Simulation summary

VO₂(R) (spins ferromagnetic) was studied in rSCAN, where its total magnetic moment per atom equals 0.3 μB per atom. Fe3Co2Pt (space group P-3m1) (on the lattice of Fe3Co2Ni) was studied in DFT-LDA, where its total magnetic moment per atom equals 1.2 μB per atom. Within GGA-PBEsol, Nb3VO8 (space group C222) is found to have a total magnetic moment per atom of 0.0 μB per atom. PdNi intermetallic (space group R3̄m) (+1.5% biaxial strain in the (0001) plane, other dimensions held) was studied in GGA-PBEsol, where its total magnetic moment per atom equals 0.5 μB per atom. Within GGA-PBEsol, Mo₂S₃Te (space group Ima2) (on the lattice of Sn2S3Te) is found to have a total magnetic moment per atom of 0.1 μB per atom. Within PBE+U, Eu₅Mn₂Si₆ (europium manganese silicide) (space group R3̄m) is found to have a total magnetic moment per atom of 2.8 μB per atom. Within GGA-PBE, hexagonal MnNiGe (space group P63/mmc) (-1% biaxial strain in the (0001) plane) is found to have a total magnetic moment per atom of 0.9 μB per atom. Within revPBE, Co3PdNi3 (space group R3) is found to have a total magnetic moment per atom of 1.1 μB per atom.